First-principles data

Compound; Symmetry; Case; Functional; Remark; Result
rhombohedral ordered In0.2Al0.8As0.8Sb0.2; R3m, No. 160; neutral Cu interstitial defect (Cu_{i}), 40-atom simulation cell, with respect to the elemental phases; DFT-HSE06; doubtful: it includes the strain energy of another functional's geometry; formation energy 1.6 eV
orthorhombic ScLuS2Br2; Pmm2, No. 25; -; HSE06+D3(BJ); -; "calculated smallest direct gap 3.315 eV; hole mass (harmonic mean over directions) 0.592 m_e"
hexagonal In2Pt3; P63/mmc, No. 194; Rh substituting for Pt (Rh_{Pt}), site fraction 1/24; PET-MAD-S 1.6 (machine-learned potential); -; substitution energy 0.4 eV
hexagonal CuAg3; P-6m2, No. 187; -; DFT-PBEsol; -; "elastic constant C13 83.18 GPa; elastic constant C33 200.0 GPa; elastic constant C44 29.77 GPa; Poisson's ratio (Hill average) 0.364; longitudinal speed of sound in a polycrystal 4.128 km/s; transverse speed of sound in a polycrystal 1.910 km/s"
tetragonal Sr4Sb2O (100) surface; I4mm, No. 107; film thickness 4.9 Å; AM05; -; calculated smallest direct gap 1.533 eV
stannite-type InMn2CuSe4; I-42m, No. 121; neutral Mn self-interstitial (Mn_{i}), simulation box of 32 atoms; DFT-HSE06; -; "calculated widest gap near the Fermi level 0.959 eV; calculated gap between filled and empty levels 0.959 eV; net spin moment of the cell 5 μB; largest spin moment on one atom 4.479 μB"
tetragonal Ga4CuPt (101) surface; P4/mmm, No. 123; film thickness 13.5 Å; DFT-HSE06; -; work function 4.3 eV
tetragonal ZnScY2 (110) surface; P4mm, No. 99; film thickness 12.1 Å; DFT-r2SCAN; -; density of states within about 0.2 eV of the Fermi level 1.393 states/eV per atom
tetragonal Ni2PdRhGe2; P4mm, No. 99; neutral Rh vacancy (V_{Rh}), 24-atom simulation cell, with respect to the elemental phases; DFT-HSE06; doubtful: it includes the strain energy of another functional's geometry; formation energy 1.5 eV
monoclinic Ni7Nb2 (001) surface; C2/m, No. 12; film thickness 17.6 Å; DFT-r2SCAN; -; density of states within about 0.2 eV of the Fermi level 0.831 states/eV per atom
tetragonal ordered CaAu5Al0.5Ga0.5; P-4m2, No. 115; -; DFT-HSE06; doubtful: it includes the strain energy of another functional's geometry; energy of mixing from CaAu5Ga and CaAu5Al in the I-4m2 structure -0.983 meV/atom
Mg2NiO3; P-3m1; (11-20) surface, 7.5 Å film; r2SCAN+rVV10; -; calculated band gap 0.6 eV
B2 AlPd; Pm-3m, No. 221; Pt substituting for Al (Pt_{Al}), dopant: Pt, 6.25%; SOGGA; -; density of states within about 0.4 eV of the Fermi level 0.303 states/eV per atom
trigonal Ru3P2; P-3m1, No. 164; -; HSEsol; -; density of states within about 0.4 eV of the Fermi level 0.357 states/eV per atom
Sr2FeNbO6; P21/c; (010) surface, 11.1 Å film; GAM; "not the ground state; doubtful: it includes the strain energy of another functional's geometry"; surface energy 0.7 J/m2
tetragonal In5AgAu3 (100) surface; I-4m2, No. 119; film thickness 4.6 Å; DFT-HSE06; -; calculated band gap 0.0 eV
Fe2CoNi4; I4/mmm; -; MACE-MPA-0 (machine-learned potential); -; bulk modulus 179 GPa
trigonal AlB3P2As2; P3m1, No. 156; -; DFT-PBEsol; -; lowest optical phonon at the zone centre (negative if imaginary) 64.15 cm⁻¹
orthorhombic Pt5NbTa3; Imm2, No. 44; -; vdW-DF-cx; doubtful: it includes the strain energy of another functional's geometry; formation energy -0.5 eV/atom
Zr4N; -; (110) film, about 11 Å thick, with Hf for the outermost Zr; DFT-PBEsol; -; work function 3.3 eV
tetragonal GaZn3Pt4 (100) surface; I4/mmm, No. 139; film thickness 8.0 Å; HISS; doubtful: it includes the strain energy of another functional's geometry; surface energy 1.7 J/m2
orthorhombic PtFeTi2Sb2; Fdd2, No. 43; As substituting for Sb (As_{Sb}), site fraction 1/8; DFT-HSE06; -; "calculated widest gap near the Fermi level 1.554 eV; calculated gap between filled and empty levels 1.554 eV"
hexagonal TiSc2B6; P6/mmm, No. 191; -; MACE-MPA-0 (machine-learned potential); -; bulk modulus 203 GPa
VCrRuGa; F-43m; -; OFR2; doubtful; "density of states within about 0.2 eV of the Fermi level 0.635 states/eV per atom; mean Fermi velocity 2.398 10⁵ m/s; spin polarisation near the Fermi level -89.00 %; largest spin moment on one atom 2.372 μB"